Formula & Theory & Elastic constant C33 [GPa] & Elastic constant C44 [GPa] & Poisson's ratio (Hill average) & Longitudinal speed of sound in a polycrystal [km/s] & Transverse speed of sound in a polycrystal [km/s] & Elastic Debye temperature [K] \\
\hline
wurtzite MgTe & WC & 56.09 & 9.66 & 0.364 & 3.675 & 1.700 & 177.1 \\